Ge2Si5C5 (space group Cm), at 12 GPa | DFT-r2SCAN (remark: doubtful: the cells may differ in a second way, such as a distortion that only some of them made, so their differences needn't come from the stated change) | D(E) averaged from about 0.4 eV below to about 0.4 eV above EF: 0.236 states/eV per atom